First-principles data

- NbO₄Sc (I4₁/a, no. 88): MACE-MPA-0 (machine-learned potential) elastic constant C11 302.2 GPa, elastic constant C12 134.6 GPa, elastic constant C13 63.13 GPa, elastic constant C33 184.9 GPa, elastic constant C44 -4.27 GPa, highest zone-centre vibration of the computed cell 757.8 cm⁻¹